1. NH3* → NH2* + H* on EtCp-precovered Mo(110) (2.3 EtCp/nm²), supercell area of 1.75 nm²: harmonic transition-state theory on r²SCAN+rVV10//rev-vdW-DF2 (remark: the same calculation in rev-vdW-DF2 missed its lab check on clean surfaces' barriers) lg(k_fwd/s⁻¹) at 200 °C 8.0, lg(k_fwd/s⁻¹) at 300 °C 8.9, lg(k_fwd/s⁻¹) at 400 °C 9.5, base-10 logarithm of the per-site reverse rate constant in s⁻¹ at 300 °C and unit coverages -3.2
2. N2O(ads) → N2(ads) + O(ads) on MeCp-covered Ru(0001) (1.9 MeCp/nm²), supercell area of 1.59 nm²: harmonic transition-state theory on RPBE//rev-vdW-DF2 lg(k_fwd/s⁻¹) at 200 °C 11.9, lg(k_fwd/s⁻¹) at 300 °C 12.1, lg(k_fwd/s⁻¹) at 400 °C 12.3, base-10 logarithm of the per-site reverse rate constant in s⁻¹ at 300 °C and unit coverages -13.6, common logarithm of the reaction probability per surface collision from the gas phase at 300 °C, layer blocking not included -2.4
3. PFO(a) → PO(a) + F(a) on the Rh(100) facet: harmonic transition-state theory on r²SCAN+rVV10//rev-vdW-DF2 (remark: the same calculation in rev-vdW-DF2 missed its lab check on barriers) lg(k_fwd/s⁻¹) at 200 °C 1.3, lg(k_fwd/s⁻¹) at 300 °C 3.4, lg(k_fwd/s⁻¹) at 400 °C 4.9, base-10 logarithm of the per-site reverse rate constant in s⁻¹ at 300 °C and unit coverages 2.7
4. CHC(O)CHC(CH)O + O → CHC(O)CC(CH)O + OH reaction with all species adsorbed on Ir(100): harmonic transition-state theory on rev-vdW-DF2 (remark: this method missed its lab check on barriers) log10(kf/s⁻¹) at 200 °C, per site at unit coverages -2.4, log10(kf/s⁻¹) at 300 °C, per site at unit coverages 0.3, log10(kf/s⁻¹) at 400 °C, per site at unit coverages 2.2, base-10 logarithm of the per-site reverse rate constant in s⁻¹ at 300 °C and unit coverages -4.6